Relaxed structures from a DFT study of these cases, among others:
- the reaction HCl(g) → HCl(surface, split or whole) on AlN(10-10), with one NH2 on each top Al and one H on each top N, after adsorbing 1.1 HCl per nm²
- the removal of one surface atom as NH3(g) on AlN(10-10), with one NH2 on each top Al and one H on each top N, after adsorbing 1.1 HCl per nm²
- the reaction HCl(g) → HCl(surface, split or whole) on AlN(10-10), with one NH2 on each top Al and one H on each top N, after adsorbing 2.2 HCl per nm²
- the removal of one surface atom as NH3(g) on AlN(10-10), with one NH2 on each top Al and one H on each top N, after adsorbing 2.2 HCl per nm²
- the reaction HCl(g) → HCl(surface, split or whole) on AlN(10-10), with one NH2 on each top Al and one H on each top N, after adsorbing 4.3 HCl per nm²
- the removal of one surface atom as AlCl3(g) on AlN(10-10), with one NH2 on each top Al and one H on each top N, after adsorbing 4.3 HCl per nm²
- the removal of one surface atom as NH3(g) on AlN(10-10), with one NH2 on each top Al and one H on each top N, after adsorbing 4.3 HCl per nm²
- the reaction HCl(g) → HCl(surface, split or whole) on AlN(10-10), with one NH2 on each top Al and one H on each top N, after adsorbing 6.5 HCl per nm²

They can include metastable forms and reference structures, such as a clean host or a free molecule. Learned potentials proposed many of the starting structures, and made any amorphous part.

The surface at one coverage (Al48Cl8H44N60), relaxed in r2SCAN+rVV10 with the first 72 atoms held:
160
Lattice="10.556 0 0 -4.6852 8.7729 0 0 0 34" pbc="T T F"
H 1.182 0.505 2
H 3.919 1.971 2
H 6.657 3.428 2
H -1.161 4.895 2
H 1.577 6.352 2
H 4.315 7.818 2
H 2.739 0.37 2.476
H 5.476 1.83 2.475
H 8.215 3.294 2.476
H 0.396 4.754 2.475
H 3.135 6.218 2.476
H 5.872 7.679 2.476
N 1.778 0.233 2.77
N 4.515 1.695 2.77
N 7.253 3.156 2.77
N -0.566 4.62 2.77
N 2.173 6.081 2.771
N 4.91 7.544 2.77
H 8.093 1.277 3.665
H 0.274 2.738 3.665
H 3.012 4.201 3.665
H 5.75 5.662 3.665
H -2.068 7.125 3.665
H 0.67 8.586 3.665
Al 1.391 0.721 4.49
Al 4.128 2.183 4.49
Al 6.866 3.645 4.49
Al -0.952 5.107 4.49
Al 1.786 6.569 4.49
Al 4.524 8.031 4.49
N 8.298 0.921 4.607
N 0.48 2.384 4.607
N 3.218 3.846 4.607
N 5.956 5.308 4.607
N -1.863 6.77 4.607
N 0.875 8.232 4.607
N 3.023 0.95 5.423
N 5.761 2.412 5.423
N -2.057 3.875 5.423
N 0.681 5.337 5.423
N 3.418 6.799 5.423
N -4.4 8.261 5.423
Al 6.633 0.752 5.457
Al 9.371 2.214 5.457
Al 1.553 3.676 5.457
Al 4.29 5.138 5.457
Al 7.028 6.6 5.457
Al -0.79 8.062 5.457
Al 0.003 0.001 7.213
N 6.924 0.212 7.232
Al 2.741 1.463 7.213
N -0.894 1.674 7.232
Al 5.479 2.925 7.213
N 1.843 3.136 7.232
Al -2.339 4.387 7.213
N 4.581 4.598 7.232
Al 0.398 5.849 7.213
N -3.237 6.06 7.232
Al 3.136 7.311 7.213
N -0.499 7.522 7.232
Al 5.278 0.001 8.131
N 1.648 0.213 8.116
Al 8.016 1.463 8.131
N 4.386 1.676 8.116
Al 0.198 2.925 8.131
N 7.124 3.138 8.116
Al 2.936 4.387 8.131
N -0.694 4.6 8.116
Al 5.673 5.849 8.131
N 2.043 6.062 8.116
Al -2.145 7.311 8.131
N 4.781 7.524 8.116
Al 1.37 0.73 9.913
N 8.312 0.952 9.918
Al 4.107 2.19 9.91
N 0.464 2.399 9.928
Al 6.852 3.659 9.907
N 3.205 3.862 9.918
Al -0.972 5.116 9.913
N 5.97 5.338 9.918
Al 1.764 6.577 9.91
N -1.878 6.785 9.928
Al 4.51 8.045 9.908
N 0.862 8.249 9.918
Al 6.645 0.746 10.763
N 3.01 0.942 10.802
N 5.763 2.408 10.778
Al 1.552 3.661 10.805
N -2.063 3.869 10.831
Al 4.303 5.132 10.763
N 0.667 5.328 10.802
N 3.42 6.795 10.778
Al -0.79 8.047 10.805
N -4.405 8.255 10.831
Al -1.167 2.192 10.853
Al -3.51 6.578 10.853
N 7.042 0.223 12.509
N 4.699 4.609 12.509
Al 0 0.012 12.615
Al 2.794 1.46 12.615
Al 5.465 2.882 12.588
N 1.756 3.05 12.587
Al -2.343 4.398 12.615
Al 0.452 5.846 12.615
Al 3.123 7.268 12.588
N -0.587 7.436 12.587
N -0.891 1.667 12.694
N -3.234 6.053 12.694
H 6.151 0.247 13.018
H 3.808 4.633 13.018
H 2.231 3.832 13.055
H -0.111 8.219 13.055
N 4.435 1.619 13.341
N 2.093 6.005 13.341
N 1.668 0.19 13.442
N 7.142 3.099 13.432
N -0.675 4.577 13.442
N 4.8 7.486 13.432
Al 8.002 1.446 13.53
Al 5.659 5.832 13.53
Al 0.185 2.922 13.61
Al -2.158 7.308 13.611
H 1.527 0.461 14.419
H 4.432 1.612 14.358
H 6.959 3.38 14.401
H -0.815 4.848 14.419
H 2.089 5.999 14.358
H 4.617 7.767 14.4
N 0.576 2.568 15.445
N -1.766 6.955 15.446
Cl 7.795 0.649 15.531
H 1.589 2.421 15.515
Cl 5.452 5.037 15.531
H -0.753 6.809 15.515
H 0.23 1.624 15.66
H -2.112 6.01 15.66
Cl 3.399 1.105 16.329
Cl 1.057 5.492 16.329
Cl -2.005 3.896 16.364
Cl -4.347 8.282 16.364
Al 0.119 3.553 17.165
Al -2.223 7.939 17.165
H 9.309 1.371 17.44
H 2.706 3.386 17.384
H 6.966 5.757 17.44
H 0.363 7.772 17.384
N 1.925 3.268 18.023
N -0.417 7.654 18.024
N -0.658 1.918 18.064
N -3 6.304 18.065
H 0.022 1.271 18.477
H 2.061 2.355 18.474
H -2.321 5.657 18.477
H -0.282 6.742 18.476
H 2.003 3.983 18.741
H -0.34 8.37 18.741
H 9.31 2.268 18.815
H 6.968 6.654 18.816
Cl 1.916 0.263 19.241
Cl -0.426 4.649 19.241
